{"compound": "HfZrS₂Te₂", "system": "sheet, in-plane uniaxial ε = +1%, ⊥ shortest lattice translation", "method": "DFT-r2SCAN", "transverse strain in the plane [%]": -0.184}
{"compound": "Sb₄SSeTe₄", "system": "sheet, -1% uniaxial strain along the shortest lattice vector", "method": "DFT-r2SCAN", "transverse strain in the plane [%]": 0.468}
{"compound": "CoCrS₂Br₂", "system": "sheet, +1% uniaxial strain along the shortest lattice vector", "method": "DFT-PBEsol", "transverse strain in the plane [%]": -0.086}
{"compound": "InGa₂TeSe₂", "system": "sheet, in-plane uniaxial ε = +1%, ⊥ shortest lattice translation", "method": "DFT-r2SCAN", "transverse strain in the plane [%]": -0.235}
{"compound": "MoReSe4", "system": "sheet, +1% uniaxial strain along a shortest lattice vector", "method": "DFT-r2SCAN", "transverse strain in the plane [%]": -0.164}
{"compound": "ScSb3Se4Te2", "system": "sheet, +1% uniaxial strain in its plane, at right angles to a shortest lattice vector", "method": "DFT-r2SCAN", "transverse strain in the plane [%]": -0.203}
{"compound": "Ge₂SeTe", "system": "sheet, +1.5% uniaxial strain along the shortest lattice vector", "method": "DFT-PBEsol", "transverse strain in the plane [%]": -0.996}
{"compound": "TaMoS₂Se₂", "system": "sheet, +4% uniaxial strain along the shortest lattice vector", "method": "DFT-r2SCAN", "transverse strain in the plane [%]": -1.143}
{"compound": "HfZrTi₂Se₈ (hafnium zirconium titanium selenide)", "system": "sheet, in-plane uniaxial ε = +0.5%, ⊥ shortest lattice translation", "method": "DFT-HSE06", "transverse strain in the plane [%]": -0.098}
{"compound": "WMoS₃Se", "system": "sheet, in-plane uniaxial ε = +1%, ⊥ shortest lattice translation", "method": "DFT-HSE06", "transverse strain in the plane [%]": -0.218}
{"compound": "NbWTe4", "system": "sheet, +1% uniaxial strain in its plane, at right angles to a shortest lattice vector", "method": "DFT-r2SCAN", "transverse strain in the plane [%]": -0.110}